| Compound | Case | Method | Remark | Result |
|---|---|---|---|---|
| bare α-Al2O3(0001) slab | ordered monolayer of the phosphonic acid C2H7O3P (R-PO(OH)2 → RPO3H* + H*, R = ethyl, H* on a surface anion), 1-molecule cell, 5.11 molecules/nm² | BEEF-vdW on rev-vdW-DF2 geometries | not checked against measurements; protons moved, so the layer isn't quite the equation's product; includes a rearrangement of the surface | energy change per molecule on reaction of the gas with the uncoated surface (negative if energy is released) -2.91 eV |
| gas-phase electron–WO2Br2 collision process yielding the WOBr2⁺ fragment ion, a neutral O atom and 2 free electrons | - | r2SCAN-D4//ωB97X-D3(BJ) | not checked against measurements | minimum energy thermochemically required for the reaction at 0 K 15.62 eV |